Calculated properties

r2SCANh run on CdZnO2 [P63/mmc, No. 194] finished: computed direct gap E_g,dir = 1.663 eV